Calculated properties

Fe at the Cr position in trigonal CrMoN4Ti2 (space group P3m1, trigonal) (1 out of 4) was studied in DFT-r2SCAN (remark: doubtful: it includes the strain energy of another functional's geometry), where its substitution energy E_sub equals 0.39 eV.
monoclinic NNbTa (space group Cm, monoclinic) was studied in DFT-PBEsol, where its E_form equals -1.09 eV atom⁻¹.
SrZn2P2 (space group I4/mmm) was studied in PBEsol+U (remark: doubtful), where its relative permittivity ε_r (electronic contribution, averaged over directions) equals 12.16 and its long-wavelength refractive index n_∞ averaged over polarisation directions equals 3.487.
a (100)-oriented orthorhombic Br5Fr4Rb surface (space group Immm, orthorhombic) (10.2 Å thick) was studied in HISS, where its computed energy band gap equals 5.04 eV.
Within DFT-PBEsol, LaRhPd2Al4 (space group R-3m) is found to have a N(E) within ~0.4 eV of E_F of 0.486 states/eV per atom.
triclinic MgTiO3 (magnesium titanate) (space group P-1, triclinic) was studied in DFT-PBEsol, where its electron band mass equals 2.47 mₑ.
Within DFT-HSE06, Hg at the Na position in juangodoyite C2CuNa2O6 (space group P2_1/c, monoclinic) (1 out of 8) is found to have a computed energy gap between occupied and unoccupied states of 0.070 eV, a net spin magnetisation per cell of 3 μ_B and a max. atomic spin moment m_s of 0.741 μ_B.
Within DFT-PBEsol, the (10-10) surface of ScZr2N3 (space group P-3m1) (5.5 Å film) is found to have a surface energy σ of 3.30 J/m².
Nb at the Zr position in trigonal N2TeZr2 (space group P-3m1, trigonal) (1 out of 12) was studied in DFT-r2SCAN, where its substitution energy E_sub equals 2.12 eV.
Within rVV10, orthorhombic AuCu2Pd2 (space group Cmcm, orthorhombic) is found to have a N(E) within ~0.4 eV of E_F of 0.592 states/eV per atom.
Within DFT-PBEsol, Au at the Cu position in tetragonal Cu2MgS4Sb (space group I-42m, tetragonal) (1 out of 8) (remark: doubtful: the average over energy may be far from the value at the Fermi level itself, and can even change the other way) is found to have a N(E) within ~0.4 eV of E_F of 0.316 states/eV per atom.
Ba2CuZn (space group R3m) was studied in DFT-PBEsol, where its N(E) within ~0.2 eV of E_F equals 0.831 states/eV per atom, its mean carrier speed at the Fermi energy equals 3.938 10⁵ m/s, its VRH shear modulus G equals 6.40 GPa, its modulus of elasticity (Hill average) equals 16.88 GPa, its c11 equals 33.35 GPa and its c12 equals 16.79 GPa.
Si at the As position (site 6 of 6) in monoclinic ordered In0.5Ga0.5P0.25As0.75 (space group Pm, monoclinic) (1 out of 12) was studied in DFT-HSE06, where its computed maximum bandgap in the neighbourhood of the Fermi energy equals 0.559 eV and its computed energy gap between occupied and unoccupied states equals 0.000 eV.
monoclinic I6Mg2V (space group C2/m, monoclinic) was studied in r²SCAN+D3(BJ), where its net spin moment equals 0.33 Bohr magnetons per atom.
monoclinic Ag2Cd2Pt (space group Cm, monoclinic) was studied in r²SCAN+D3(BJ), where its average volume per atom equals 17.3 A^3/atom.
Si at the N position (site 1 of 3) in monoclinic Ba5CrN5 (space group C2/m, monoclinic) (1 out of 20) was studied in PET-OMat-S (machine-learned potential), where its substitution energy E_sub equals 2.01 eV.